First-principles data

## low-density a-InGaZnO₄ model with ρ = 4.75 g·cm⁻³, O atom (neighbours Zn at 1.92 Å (which has 4 O), In at 2.04 Å (4 O), In at 2.11 Å (5 O); 3.0 Å from the defect) at an O vacancy (charge 0; the missing O was bonded to 2 In and 1 Ga; nearest metals Ga at 1.6 Å, In at 1.8 Å, In at 2.4 Å, Ga at 3.4 Å and In at 3.6 Å)
r²SCAN with half a core hole results
remark: such values missed their lab check; a learned potential made the glass
shift in the O K-edge absorption threshold with respect to the same atom without the defect: -0.39 eV
O K-edge absorption centroid shift relative to the same atom without the defect: -0.09 eV

## amorphous multicomponent oxide with In, Ga and Zn cations in a mole ratio of 1:1:2, O atom (neighbours Ga at 1.93 Å (which has 3 O), Zn at 1.96 Å (4 O), In at 2.13 Å (5 O), Zn at 2.25 Å (5 O); 3.06 Å from the defect) at an O vacancy (charge 0; the missing O was bonded to 2 Ga and 1 Zn; nearest metals Ga at 1.5 Å, Ga at 1.7 Å, Zn at 2.0 Å, Zn at 3.5 Å and Ga at 3.6 Å)
LAK with a full core hole on r²SCAN geometries results
remark: such values missed their lab check; a learned potential made the glass
shift in the O K-edge absorption threshold with respect to the same atom without the defect: -0.63 eV
O K-edge absorption centroid shift relative to the same atom without the defect: 0.09 eV